Calculated properties

MgFe2P2 (I4/mmm) | r2SCAN | nearest neighbours (Fe–P) 2.20 Å | nearest neighbours (Mg–P) 2.90 Å